First-principles data

At the HSE06 hybrid DFT level, the point defect K(i) in cubic SrTiO3 in Pm-3m shows a nearest-neighbour K–O distance, charge state +1 of 2.29 Å.